DFT results

formula  case  theory  remark  ΔE at s = 0.04 Å relative to the starting configuration [meV per 4-atom cell]  ΔE at s = 0.08 Å relative to the starting configuration [meV per 4-atom cell]  ΔE at s = 0.12 Å relative to the starting configuration [meV per 4-atom cell]  ΔE at s = 0.16 Å relative to the starting configuration [meV per 4-atom cell]  ΔE at s = 0.2 Å relative to the starting configuration [meV per 4-atom cell]
SnS-structured monolayer SnTe  at -1% biaxial strain, uniform polarization reversal at fixed lattice, s is the path length over all atoms  r2SCAN+rVV10  not checked against measurements  0.9  2.8  4.3  5.4  5.5